Q: What does GGA-PBEsol give for cubic distrontium germanide (Sr₂Ge) (Fm3̄m) (remark: without LO-TO splitting)?
A: The ω_max(Γ) is 118 cm⁻¹.